We ran r2SCAN+rVV10 on Mg2Sn2As3P in C2 and found that its hole mass (at 14° from a) is 0.27 m_e, its hole mass (along b) is 0.63 m_e and its hole mass (at 14° from the normal to the ab plane) is 1.3 m_e.